Crystal	Method	Remark	per-path rate constant for interlayer hopping down the step at 25 °C [s⁻¹]	per-path rate constant for interlayer hopping down the step at 100 °C [s⁻¹]	per-path rate constant for interlayer hopping down the step at 250 °C [s⁻¹]	per-path rate constant for interlayer hopping down the step at 400 °C [s⁻¹]
isolated Co adatom at the A step of stepped Ag(111) (square microfacet)	transition-state theory on PBEsol with r²SCAN+rVV10's prefactor	the same calculation in r2SCAN+rVV10 missed its lab check on barriers	49	6900	1.9e+06	4.4e+07